a C dangling bond (backed by three Si) with added OH near the interface of SiO2 on the polar faces of 4H-SiC, 0.9 Å into the 4H-SiC from interface 2, the C face, (000-1), of 4H-SiC against SiO2 / HISS (remark: one site in one model; shallow levels aren't counted; a lower structure may be missing) / lowest-formation-energy charge state with the Fermi level at the valence band edge of 4H-SiC: 1 e / q at E_F = E_CBM (4H-SiC): 0.00 e